Compound; Case; Method; Result
gaseous NbF4(NH2); -; PBE0-D3(BJ); "closest Nb-F separation between the central atom and its ligands 1.851 Å; longest niobium-fluorine distance from centre to ligand 1.869 Å; Nb-L bond length (L bound through N) 1.936 Å; intrinsic atomic orbital partial charge on the central niobium 2.08 e; Q_Bader of the central Nb 3.01 e"
gaseous NbF4(NCO); name: tetrafluoro(isocyanato)niobium; ωB97X-D3(BJ); "min. Nb-F distance (centre to ligand) 1.842 Å; longest center-to-ligand Nb–F distance 1.869 Å; niobium–nitrogen distance 1.929 Å; θ_min(F–Nb–F) 88 deg; widest F–Nb–F angle 169 deg; smallest ∠(F–Nb–N) 96 deg"
gaseous NbF5(OH2)⁻; doublet, anion of: aquapentafluoroniobium; ωB97X-D3(BJ); "min. Nb-F distance (centre to ligand) 1.901 Å; longest center-to-ligand Nb–F distance 2.030 Å; niobium–oxygen distance 2.410 Å; θ_min(F–Nb–F) 87 deg; widest F–Nb–F angle 173 deg; smallest ∠(F–Nb–O) 72 deg"
gaseous NbF5(OMe2); -; PBE0-D3(BJ); "closest Nb-F separation between the central atom and its ligands 1.833 Å; longest niobium-fluorine distance from centre to ligand 1.872 Å; Nb-L bond length (L bound through O) 2.263 Å; intrinsic atomic orbital partial charge on the central niobium 2.17 e; Q_Bader of the central Nb 3.15 e"